At the r²SCAN level, InDy2Si2 (Pbam) shows a formation energy from the elements of -0.8 eV atom⁻¹.

At the r²SCAN level, a (10-10) slab of Lu2Se (P6_3/mmc) shows a work function of 3.9 eV.

According to r²SCAN, a (21-30) slab of GaTi2O (P6_3/mmc) has a surface energy of 1.6 J m⁻².

According to r²SCAN, the (20-1) surface of SrWN3 (C2/m) has a surface energy of 0.9 J m⁻².

According to HSE06+D3, ScTe7S16 (R-3m) has a formation energy from the elements of -0.1 eV atom⁻¹.

At the r2SCAN+rVV10 level, a (001) slab of ScGe (Cmcm) shows a surface energy of 1.4 J m⁻².

According to r²SCAN, CuPdCa (Imma) has a formation energy from the elements of -0.5 eV atom⁻¹.

At the r²SCAN level, ZrCs4Te4 (C2/c) shows a formation energy from the elements of -1.3 eV atom⁻¹.

According to r²SCAN, Ti3AlB4 (Pmmm) has a cell volume per atom of 10 Å³/atom.

According to r2SCAN+rVV10, a (20-1) slab of SnHgAg2Te2Se2 (C2) (remark: perhaps lowered by a distortion) has a surface energy of 0.4 J m⁻².

At the HSE06 level, GdV2O4 (Pnma) shows a calculated energy gap of 0.8 eV.

At the r²SCAN level, RuS (F-43m) shows a mass per unit volume of 6.39 g/cc, a cohesive energy of the solid of 4.88 eV atom⁻¹ and a N(E_F) of 0.755 per eV per atom.

According to RPBE, the (20-21) surface of SrPd6Ga4 (P-6m2) (slab: large) has an E_ad of S using RPBE of -1.22 eV.

According to r2SCAN+rVV10, ZnCuAgSiTe4 (I-4) has a formation energy from the elements of -0.2 eV atom⁻¹.

According to the study of a defect (r2SCAN, against HSE06's band edges), the H interstitial in wurtzite ZnS (P6_3mc) has a defect formation energy at mid-gap under the most favorable growth conditions of 2.10 eV.

At the r²SCAN level, Zr6ON5 (C2/m) shows a mass per unit volume of 7.25 g/cc, a formation energy with respect to competing phases of 53 meV per atom, a cohesive energy of the solid of 7.14 eV atom⁻¹ and a N(E_F) of 0.37 per eV per atom.

According to RPBE, a (10-10) slab of GaSc3N2 (P6_3/mmc) (remark: on (10−10), next to Ga and Sc) has a final-state energy E_FS for H2 dissociation (adjacent fragments, RPBE) of -0.86 eV.

At the r²SCAN level, Sr2TeF2 (I4/mmm) shows a cell volume per atom of 23 Å³/atom.

According to r²SCAN, the (20-1) surface of Lu4Al2O9 (P21/c) has a surface energy of 1.4 J m⁻².

According to r²SCAN, a (1-32) slab of Al8GaIn3Sb12 (P1) has a surface energy of 0.6 J m⁻².

According to HSE06, TiBiO3Br (C2/m) has a calculated energy gap of 3.5 eV.

According to r²SCAN, a (011) slab of GaRu2Y2 (Immm) has a work function of 3.8 eV.

According to RPBE, the (110) surface of BiPtSe (P213) has a surface energy of 0.4 J m⁻².

According to r2SCAN+rVV10, the Cl interstitial in In2Te (P-3m1) has a V(host + one Cl atom) − V(host) of 56.7 Å³ and a Cl-induced change in net cell magnetic moment (one atom added) of 0.00 Bohr magnetons.